Computed values

At the HSE level, a (100) slab of SrLaAgSe3 (P2_1/m, no. 11) (15.3 Å film) shows an ionization energy of 5.64 eV.